When orthorhombic RbAsH2 (No. 44) is calculated with PBE0, the calculated energy gap is 3.06 eV.
We ran HSE06 on cubic Cs2CdZnF6 (No. 225) and found that its calculated energy gap is 5.69 eV.